Calculations on Cd<sub>4</sub>HgLi<sub>5</sub> (P4/mmm) with r²SCAN yield an interband ε<sub>2</sub> at 0.5 eV of 38, an interband ε<sub>2</sub> at 0.75 eV of 20, an interband ε<sub>2</sub> at 1 eV of 22, an interband ε<sub>2</sub> at 1.25 eV of 22, an interband ε<sub>2</sub> at 1.5 eV of 21 and an interband ε<sub>2</sub> at 2 eV of 13.

With r²SCAN, we obtain for AlCuNiPd (I-4m2) an interband ε<sub>2</sub> at 3 eV of 9.0 and an interband ε<sub>2</sub> at 5 eV of 5.3.

With r²SCAN, we obtain for orthorhombic RhSi an interband ε<sub>2</sub> at 0.5 eV of 23, an interband ε<sub>2</sub> at 0.75 eV of 12, an interband ε<sub>2</sub> at 1 eV of 6.4, an interband ε<sub>2</sub> at 1.25 eV of 5.8, an interband ε<sub>2</sub> at 1.5 eV of 6.4 and an interband ε<sub>2</sub> at 2 eV of 11.

Calculations on IrSnTi (F-43m) with r²SCAN yield an interband ε<sub>2</sub> at 0.5 eV of 22, an interband ε<sub>2</sub> at 0.75 eV of 16, an interband ε<sub>2</sub> at 1 eV of 7.2, an interband ε<sub>2</sub> at 1.25 eV of 3.6, an interband ε<sub>2</sub> at 1.5 eV of 2.9 and an interband ε<sub>2</sub> at 2 eV of 31.

Calculations on La2Ir4Ga3Al (P-4m2) with r²SCAN yield an interband ε<sub>2</sub> at 3 eV of 15 and an interband ε<sub>2</sub> at 5 eV of 6.9.

With r²SCAN, we obtain for Ba2Au2Al6Ge3 (I4mm) an interband ε<sub>2</sub> at 3 eV of 22 and an interband ε<sub>2</sub> at 5 eV of 7.1.

With r²SCAN, we obtain for AuBaInPd (R3m) an interband ε<sub>2</sub> at 3 eV of 5.7 and an interband ε<sub>2</sub> at 5 eV of 4.5.

Calculations on La<sub>3</sub>Ni<sub>7</sub>Si<sub>4</sub> (C2/m) with r²SCAN yield an interband ε<sub>2</sub> at 0.5 eV of 63, an interband ε<sub>2</sub> at 0.75 eV of 48, an interband ε<sub>2</sub> at 1 eV of 36, an interband ε<sub>2</sub> at 1.25 eV of 29, an interband ε<sub>2</sub> at 1.5 eV of 26 and an interband ε<sub>2</sub> at 2 eV of 18.

Calculations on SnTi<sub>2</sub> (P6<sub>3</sub>/mmc) with r²SCAN yield an interband ε<sub>2</sub> at 3 eV of 14 and an interband ε<sub>2</sub> at 5 eV of 9.7.

Calculations on LaNiRhAl2 (P4/nmm) with r²SCAN yield an interband ε<sub>2</sub> at 3 eV of 9.6 and an interband ε<sub>2</sub> at 5 eV of 6.4.

Calculations on Ba<sub>3</sub>Ga<sub>2</sub>GeSi (Imm2) with r²SCAN yield an interband ε<sub>2</sub> at 0.5 eV of 5.3, an interband ε<sub>2</sub> at 0.75 eV of 8.3, an interband ε<sub>2</sub> at 1 eV of 11, an interband ε<sub>2</sub> at 1.25 eV of 13, an interband ε<sub>2</sub> at 1.5 eV of 12 and an interband ε<sub>2</sub> at 2 eV of 14.

Calculations on CuNbPtZn (F-43m) with r²SCAN yield an interband ε<sub>2</sub> at 3 eV of 12 and an interband ε<sub>2</sub> at 5 eV of 10.

With r²SCAN, we obtain for NbNiPd (Pmmn) an interband ε<sub>2</sub> at 3 eV of 26 and an interband ε<sub>2</sub> at 5 eV of 10.

Calculations on AuCaSi (C2/m) with r²SCAN yield an interband ε<sub>2</sub> at 0.5 eV of 22, an interband ε<sub>2</sub> at 0.75 eV of 20, an interband ε<sub>2</sub> at 1 eV of 21, an interband ε<sub>2</sub> at 1.25 eV of 17, an interband ε<sub>2</sub> at 1.5 eV of 16 and an interband ε<sub>2</sub> at 2 eV of 15.

Calculations on GePt<sub>3</sub>Sr (Cmcm) with r²SCAN yield an interband ε<sub>2</sub> at 0.5 eV of 36, an interband ε<sub>2</sub> at 0.75 eV of 37, an interband ε<sub>2</sub> at 1 eV of 37, an interband ε<sub>2</sub> at 1.25 eV of 43, an interband ε<sub>2</sub> at 1.5 eV of 30 and an interband ε<sub>2</sub> at 2 eV of 18.

Calculations on Au<sub>4</sub>Ca<sub>2</sub>Ge<sub>3</sub>In (P-4m2) with r²SCAN yield an interband ε<sub>2</sub> at 0.5 eV of 66, an interband ε<sub>2</sub> at 0.75 eV of 37, an interband ε<sub>2</sub> at 1 eV of 21, an interband ε<sub>2</sub> at 1.25 eV of 16, an interband ε<sub>2</sub> at 1.5 eV of 15 and an interband ε<sub>2</sub> at 2 eV of 11.

With r²SCAN, we obtain for AuRuZn<sub>2</sub> (P4/mmm) an interband ε<sub>2</sub> at 0.5 eV of 51, an interband ε<sub>2</sub> at 0.75 eV of 29, an interband ε<sub>2</sub> at 1 eV of 23, an interband ε<sub>2</sub> at 1.25 eV of 24, an interband ε<sub>2</sub> at 1.5 eV of 25 and an interband ε<sub>2</sub> at 2 eV of 20.

With r²SCAN, we obtain for Al<sub>2</sub>Ga<sub>2</sub>LaMg (P-3m1) an interband ε<sub>2</sub> at 3 eV of 16 and an interband ε<sub>2</sub> at 5 eV of 7.7.

With r²SCAN, we obtain for Hf2CuZn3 (Fmmm) an interband ε<sub>2</sub> at 3 eV of 9.9 and an interband ε<sub>2</sub> at 5 eV of 9.8.

With r²SCAN, we obtain for Co<sub>9</sub>NbV<sub>2</sub> (P4/mmm) an interband ε<sub>2</sub> at 3 eV of 30 and an interband ε<sub>2</sub> at 5 eV of 6.7.

Calculations on Al<sub>4</sub>Au<sub>8</sub>Ca (I4/mmm) with r²SCAN yield an interband ε<sub>2</sub> at 3 eV of 7.7 and an interband ε<sub>2</sub> at 5 eV of 5.6.

With r²SCAN, we obtain for AuTiZn (P-62m) an interband ε<sub>2</sub> at 0.5 eV of 35, an interband ε<sub>2</sub> at 0.75 eV of 33, an interband ε<sub>2</sub> at 1 eV of 40, an interband ε<sub>2</sub> at 1.25 eV of 41, an interband ε<sub>2</sub> at 1.5 eV of 37 and an interband ε<sub>2</sub> at 2 eV of 25.

Calculations on PdSr<sub>2</sub>Zn<sub>7</sub> (P-4m2) with r²SCAN yield an interband ε<sub>2</sub> at 3 eV of 6.0 and an interband ε<sub>2</sub> at 5 eV of 4.2.

Calculations on NiPd<sub>4</sub>Zn<sub>3</sub> (P4/mmm) with r²SCAN yield an interband ε<sub>2</sub> at 3 eV of 10 and an interband ε<sub>2</sub> at 5 eV of 6.1.